## α-quartz germanium(IV) oxide (P3₁21), substitutional hafnium impurity at the germanium site, charge +1, spin 1/2, about C1 symmetry, nucleus: Ge with 4 O at 1.71 to 1.85 Å, 1.85 Å from the atom with the most spin
hybrid DFT (HSE06) results
⁷³Ge NQCC (eQV_zz/h): -63.9 MHz
EFG asymmetry parameter η: 0.09
net unpaired spin inside the atomic Voronoi polyhedron: -0.010 electrons
atomic s spin population ρ_s (PAW sphere): -0.004 electrons
integrated p spin density inside the atomic PAW sphere: -0.012 electrons
atomic d spin population ρ_d (PAW sphere): 0.001 electrons